RPBE run on intergranular diffusion of Zn along the Σ9 (221)[1-10] symmetric tilt boundary in fcc Rh (remark: the same calculation in r2SCAN missed its lab check) finished: substitutional Zn energy relative to the most stable Zn site there = 0.00 eV, energy of the Zn–vacancy pair on the Rh lattice sites above the Zn ground-state configuration there = 0.91 eV, relative energy of the Zn interstitial or interstitialcy, referenced to the most stable Zn state there = 1.13 eV